First-principles data

Within PBEsol, PbCaF4 in I41/amd, #141 is found to have a formation enthalpy of -3.13 eV atom⁻¹.